DFT results

r²SCAN+U gives tetragonal iron oxyfluoride in P42/m, No. 84 a theoretical smallest valence-to-conduction band separation at the same k-point of 2.77 eV.